First-principles data

With r2SCAN with independent particles and HSE06's gap, where absorption reaches 1 per μm, we obtain for TiNbSbO₆ (Cc, no. 9) (remark: by direct transitions alone, 0.08 eV above the indirect gap) a photon energy at which absorption reaches 1 per μm of 3.55 eV.